Simulation summary

DFT-r2SCAN run on Mg4Rh3Au [R-3m, rhombohedral] finished: magnetic moment = 0.00 μB per atom
DFT-r2SCAN run on holmium orthoferrite perovskite (remark: 4f moments left out) finished: magnetic moment = 0.00 μB per atom; vs observed: saturation moment per atom = 0.0082 μB (orthoferrite, in a saturating field, weak ferromagnetic moment of canted antiferromagnet)